DFT results

formula  space group  case  theory  remark  result
infinite-layer LaNiO2  -  -  GAM  -  net spin moment 0.01 μ_B/atom
orthorhombic TiTaRuAl3  Amm2  -  HSE06  -  density of states within about 0.2 eV of the Fermi energy 0.462 states/eV per atom
tetragonal potassium metaniobate  -  uniaxial strain ∥ [001]: +1%  SevenNet-l3i5 (machine-learned potential)  -  strain energy E_s 0.314 meV atom⁻¹; applied uniaxial stress (σ > 0 for tension) 0.699 GPa
monoclinic Au3Cu2Ag  C2/m  -  HSE06  doubtful: the cell and its end members may not have kept one structure  energy of mixing ΔE_mix (reference states: AuCu and AuAg, both in space group P4/mmm) 26.04 meV atom⁻¹